Calculated properties

With transition-state theory on rev-vdW-DF2//r²SCAN+rVV10, we obtain for H2 adsorbed on amorphous SiO2 with 4.1 OH per nm², carrying the product of O-H* + RuCp2 → O-Ru(C5H5)* + CpH (1.45 nm² cell) (remark: not checked against measurements; one patch of a glass that a learned potential made; the precursor's own reaction is doubtful; the slab has a lower form) a log10(k_des/s⁻¹) for molecular desorption at 150 °C of 12.6.
Calculations on a single ruthenium adatom at a B step with a triangular microfacet on Ru(0001), with Al in every third edge site with PBEsol (remark: the same calculation in r2SCAN+rVV10 missed its lab check on barriers; functionals disagree on its spin; the added element's arrangement is assumed) yield a hop barrier on the terrace at the top of the step of 0.859 eV, an edge-diffusion activation barrier at the lower step edge (hop mechanism) of 0.781 eV, an energy barrier for an adatom at the upper step edge to hop down to the lower terrace of 0.817 eV, a Schwoebel barrier for hopping over the step edge (descent saddle less terrace saddle) of 0.273 eV, an E_a for step descent by exchange (initial state at the upper step edge) of 0.233 eV and an excess energy of the exchange-descent transition state over the terrace-diffusion transition state of -0.311 eV.
With HSE06 on r²SCAN+rVV10 geometries, we obtain for a 5-layer stack of BN in Ab Ca Ac Cb Bc stacking (site letters run upward through the stack, cations lowercase and anions uppercase) (remark: not checked against measurements) a VBM energy at 0.93 of the way from Γ to K, with the vacuum level above the slab set to zero of -6.525 eV, a projected weight of the highest-energy valence band state on layer 1 from the bottom of 6 %, a projected weight of the highest-energy valence band state on layer 2 from the bottom of 44 %, a projected weight of the highest-energy valence band state on layer 3 from the bottom of 43 %, a projected weight of the highest-energy valence band state on layer 4 from the bottom of 5 % and a projected weight of the highest-energy valence band state on layer 5 from the bottom of 1 %.
With PBEsol on r²SCAN+rVV10 geometries, we obtain for a (111)-cut slab of r-phase (R3) HfO2 with 5 cationic layers and vacuum on both sides (indexed on a 5.1 × 5.1 × 5.1 Å cell, with 4 H2O taken up on each face per 44 Å² cell, faces named by its polarization as cut) (remark: not checked against measurements) a polymorph energy of the bulk from which the slab was cut, measured from the monoclinic (P21/c) bulk of 192.5 meV per cation.
Calculations on an isolated Ne⁰–Cu⁰ atom pair (lowest state found, head-on (180° c.m. scattering), c.m. energies) with scalar-relativistic r²SCAN (remark: not checked against measurements) yield a distance of closest approach at 1000 eV of 0.4125 Å and a distance of closest approach at 3000 eV of 0.2699 Å.
With ωB97X-D3(BJ), we obtain for gaseous NiHF⁻ (doublet, anion of: fluorohydridonickel) a ZPE correction of 0.154 eV.
Calculations on a single Cu adatom at a B step (with a triangular microfacet), with Sn in every second site of its edge, of Cu(111) with transition-state theory on r²SCAN+rVV10 (remark: this method missed its lab check on barriers; the adatom is metastable, as it's lower once it enters or rearranges the surface; the added element's arrangement is assumed; the prefactor is assumed, and may be tenfold off; only a scale, as the barrier is under 3 kT) yield a single-path rate of adatom descent at the step via atomic exchange at 25 °C of 1.5e+11 s⁻¹, a single-path rate of adatom descent at the step via atomic exchange at 100 °C of 2.5e+11 s⁻¹, a single-path rate of adatom descent at the step via atomic exchange at 250 °C of 4.6e+11 s⁻¹ and a single-path rate of adatom descent at the step via atomic exchange at 400 °C of 6.4e+11 s⁻¹.
Calculations on Si–N bond cleavage by aqueous OH⁻ in the silicon nitride cluster model Si(NH2)(OH)2-NH2 (explicit solvation by 3 further H2O, 1 mol dm⁻³ etchant, by an associative mechanism) with ωB97M-V/C-PCM//B3LYP-D4 (remark: this method missed its lab check; ωB97M-V's Si-N barriers are far below those from measured etch rates) yield a ΔG‡(25 °C, largest rise from reactants or any earlier minimum) of 48.7 kJ mol⁻¹ and a log10 of the Eyring rate constant per bond (s⁻¹) at 25 °C and 1 M etchant of 4.3.
With LAK on r²SCAN geometries, we obtain for an In atom (bonded to 5 O; to 6 O without the defect; 3.50 Å from the defect) at an O vacancy holding one H (charge -1; as H on metal; the missing O was bonded to 1 In, 2 Ga and 1 Zn; nearest metals Ga at 2.0 Å, Zn at 2.0 Å, Ga at 2.2 Å, In at 2.4 Å and Zn at 3.3 Å) in am-InGaZnO4 (remark: such values missed their lab check, which had only other elements; a learned potential made the glass; it may ionize in a larger cell; metals trap two of the electrons, and in HSE06 such forms are almost never as stable as charge +1) a ¹¹⁵In NQCC (C_Q) of -216 MHz.
With r²SCAN-D4//PBE0-D3(BJ), we obtain for the gas-phase reaction Ga(iBu)Cl2 → GaCl2 + iBu (remark: not checked against measurements) a BDE_298 of 278.8 kJ mol⁻¹.
With a collision-limit estimate on ωB97M-V//PBE0-D3(BJ), we obtain for the gas-phase reaction TeH(NEtMe) → TeH + NEtMe (remark: not checked against measurements; spin-orbit coupling is treated only roughly) an upper-limit estimate of log10(k_∞ / s⁻¹) at T = 200 °C of 0.5, an upper-limit estimate of log10(k_∞ / s⁻¹) at T = 300 °C of 3.5 and an upper-limit estimate of log10(k_∞ / s⁻¹) at T = 400 °C of 5.6.
With HSE06, we obtain for C on Sb's site in zinc-blende GaSb in F-43m (charge -1) a d(C–Ga) for the 4 closest Ga atoms of 2.09 Å and a stretching force constant between carbon and each of its 4 nearest gallium atoms of 5.7 eV/Å².
With rev-vdW-DF2, we obtain for the reaction Ti(CH3CH(CH3)O)2* + H* → Ti(CH3CH(CH3)O)* + CH3CH(CH3)OH* on Al-terminated Al3Ti(110) (remark: the saddle is only one stage's, and another may be higher; DFT didn't follow the whole path) a Ti-O bond length in the transition state (breaking bond) of 3.16 Å, a d_TS(O-H), forming bond of 0.98 Å, an imaginary frequency of the transition state (magnitude, rigid slab) of 70 cm-1, a net Bader charge of the adsorbate at the transition state of -0.22 e and a ZPE correction to E_a,fwd of 0.11 eV.
Calculations on the gas-phase ion-pair formation e⁻ + MgCp(SMe) → MgCp⁺ + SMe⁻ + e⁻ with r²SCAN-D4//ωB97X-D3(BJ) (remark: not checked against measurements) yield a thermochemical reaction threshold ΔE(0 K) of 8.04 eV.
Calculations on MoOCl4* → MoOCl3* + Cl* on Mo(110) precovered with 3.6 C2H5/nm² (1.12 nm² surface supercell) with rev-vdW-DF2 (remark: this method missed its lab check on clean surfaces' barriers; the layer rearranges into a higher form than its reference, and a lower one may exist) yield a transition-state energy relative to the gas-phase reactant of -5.48 eV.
Calculations on the band of the symmetric C-H stretch of CH3 bonded to Si (2 modes per cell) at the reacting site after the step SiMe3(NMe2) → SiMe3* + NMe2* on bare AlN(10-10) (0.9 nm² supercell) with rev-vdW-DF2 (remark: the product may have lower forms) yield an intensity-weighted centroid of the harmonic frequencies of 2933 cm-1.